{"formula": "In4AlP3SbAs", "sg": "Cm", "case": "P1 order with 67% unlike pairs", "xc": "PBEsol", "relative energy vs. Cm ordering [meV/atom]": 3.275}
{"formula": "ZrTeSe", "sg": "P1", "case": "P1 site ordering, fraction of unlike pairs = 67%", "xc": "BLYP", "remark": "doubtful: it includes the strain energy of another functional's geometry", "relative energy vs. Cm ordering [meV/atom]": 2.340}
{"formula": "Cu2HgPbS3Se", "sg": "Cc", "xc": "vdW-DF2", "remark": "doubtful: it includes the strain energy of another functional's geometry", "relative energy vs. Cm ordering [meV/atom]": -3.125}
{"formula": "FeCo2Ni2Pt", "sg": "Amm2", "case": "Amm2 site ordering, fraction of unlike pairs = 50%", "xc": "EAM (force field)", "relative energy vs. Cm ordering [meV/atom]": 0.233}
{"formula": "Li2HgSiSe3Te", "sg": "Cc", "xc": "rVV10", "remark": "doubtful: it includes the strain energy of another functional's geometry", "relative energy vs. Cm ordering [meV/atom]": 4.862}
{"formula": "Ag2CdGeS3Te", "sg": "Pc", "xc": "vdW-DF2", "remark": "doubtful: it includes the strain energy of another functional's geometry", "relative energy vs. Cm ordering [meV/atom]": -4.693}
{"formula": "PtPdSe3S", "sg": "P1", "xc": "MACE-MPA-0 (machine-learned potential)", "remark": "doubtful: it includes the strain energy of another functional's geometry", "relative energy vs. Cm ordering [meV/atom]": 1.950}
{"formula": "BeZnSe2", "sg": "Cc", "xc": "PBEsol", "remark": "doubtful: it relaxed to a cell whose proportions differ from the given one's by over 8%", "relative energy vs. Cm ordering [meV/atom]": -0.023}
{"formula": "Sc4AsTeSe3", "sg": "P1", "case": "ordered P1 structure", "xc": "MS1", "remark": "doubtful: it includes the strain energy of another functional's geometry", "relative energy vs. Cm ordering [meV/atom]": -6.075}
{"formula": "Ga4SeS3", "sg": "Pm", "xc": "HSE06+D3", "relative energy vs. Cm ordering [meV/atom]": -0.096}
{"formula": "MgHgSe2", "sg": "Cc", "xc": "PBEsol+D3(BJ)", "remark": "doubtful: it includes the strain energy of another functional's geometry", "relative energy vs. Cm ordering [meV/atom]": 0.948}
{"formula": "Sc2Al3SiGe", "sg": "P-1", "case": "P-1 site ordering, fraction of unlike pairs = 100%", "xc": "HSE06", "remark": "doubtful: it includes the strain energy of another functional's geometry", "relative energy vs. Cm ordering [meV/atom]": 0.698}
{"formula": "NaLi3O4", "sg": "P1", "case": "ordered P1 structure", "xc": "PBEsol", "remark": "doubtful: the cells may differ in a second way, such as a distortion that only some of them made, so their differences needn't come from the stated change", "relative energy vs. Cm ordering [meV/atom]": -28.14}
{"formula": "BiSbS4", "sg": "P1", "case": "P1 order with 50% unlike pairs", "xc": "B1WC", "remark": "doubtful: it includes the strain energy of another functional's geometry", "relative energy vs. Cm ordering [meV/atom]": 0.183}
{"formula": "Mg2Y2Rh4SnSi3", "sg": "C2/m", "xc": "HSE06", "remark": "doubtful: it includes the strain energy of another functional's geometry", "relative energy vs. Cm ordering [meV/atom]": 9.780}
{"formula": "Ru2PdNiSiGe3", "sg": "P1", "case": "P1 order with 17% unlike pairs", "xc": "HSE12s", "remark": "doubtful: it includes the strain energy of another functional's geometry", "relative energy vs. Cm ordering [meV/atom]": -6.773}
{"formula": "LiCu2TaSeS3", "sg": "Imm2", "xc": "TM", "remark": "doubtful: it includes the strain energy of another functional's geometry", "relative energy vs. Cm ordering [meV/atom]": 1.513}
{"formula": "Sc2AlNbO7", "sg": "C2/m", "case": "C2/m order with 100% unlike pairs", "xc": "HSE06", "remark": "doubtful: it includes the strain energy of another functional's geometry", "relative energy vs. Cm ordering [meV/atom]": 8.304}
{"formula": "HfZrS2Se2", "sg": "P3m1", "xc": "r2SCAN+rVV10", "relative energy vs. Cm ordering [meV/atom]": 0.213}
{"formula": "Ag2CdGeSSe3", "sg": "P1", "xc": "PBEsol", "relative energy vs. Cm ordering [meV/atom]": 1.202}
{"formula": "Sn2S3Se", "sg": "Pm", "xc": "TPSS", "remark": "doubtful: it includes the strain energy of another functional's geometry", "relative energy vs. Cm ordering [meV/atom]": 0.068}
{"formula": "BaSrY2O5", "sg": "P-1", "case": "P-1 site ordering, fraction of unlike pairs = 0%", "xc": "HSE06", "relative energy vs. Cm ordering [meV/atom]": -3.159}
{"formula": "Li2HgGeS3Se", "sg": "Cc", "xc": "r²SCAN", "relative energy vs. Cm ordering [meV/atom]": 9.014}
{"formula": "AlIn3Se4", "sg": "Cm", "case": "P1 order with 0% unlike pairs", "xc": "r2SCAN+D3(BJ)", "remark": "doubtful: a label or description may not fit the structure that was computed", "relative energy vs. Cm ordering [meV/atom]": 8.188}
{"formula": "Cd4Se2STe", "sg": "P1", "case": "P1 order with 80% unlike pairs", "xc": "LDA", "remark": "doubtful: it includes the strain energy of another functional's geometry", "relative energy vs. Cm ordering [meV/atom]": -6.776}
{"formula": "Co2NiIr2Al5", "sg": "P1", "case": "ordered P1 structure", "xc": "HSEsol", "remark": "doubtful: it includes the strain energy of another functional's geometry", "relative energy vs. Cm ordering [meV/atom]": 72.68}
{"formula": "TaV3B4", "sg": "Cm", "case": "ordered Imm2 structure", "xc": "RPA@r2SCAN", "relative energy vs. Cm ordering [meV/atom]": 0.996}
{"formula": "Y2Au2ZnHg2", "sg": "P-1", "case": "P-1 site ordering, fraction of unlike pairs = 25%", "xc": "HSE06", "remark": "doubtful: it includes the strain energy of another functional's geometry", "relative energy vs. Cm ordering [meV/atom]": 13.71}
{"formula": "PbTaNbO6", "sg": "P-1", "case": "P-1 site ordering, fraction of unlike pairs = 67%", "xc": "r²SCAN", "relative energy vs. Cm ordering [meV/atom]": 1.292}
{"formula": "Mg2Cd2ZnS5", "sg": "P1", "case": "P1 site ordering, fraction of unlike pairs = 55%", "xc": "sX-LDA", "remark": "doubtful: it includes the strain energy of another functional's geometry", "relative energy vs. Cm ordering [meV/atom]": -0.761}
{"formula": "In2AsP", "sg": "Pmn21", "xc": "r²SCAN", "relative energy vs. Cm ordering [meV/atom]": -0.835}